compound	system	functional	average DOS within approximately ±0.4 eV of the Fermi level [states/eV per atom]	near-E$_F$ spin polarization [%]	total spin moment per cell [Bohr magnetons]	maximum local spin moment [Bohr magnetons]
Heusler Co$_2$MnSi	Co-site Ru ($\mathrm{Ru_{Co}}$), 1 in 16	AM05	0.447	54.99	38.98	2.973